| Crystal | Space group | System | Method | Remark | Average DOS within approximately ±0.2 eV of the Fermi level [states/eV per atom] |
|---|---|---|---|---|---|
| hexagonal Hf2SiO | P63/mmc, hexagonal | +1.5% (0001) biaxial strain | r²SCAN | doubtful | 0.293 |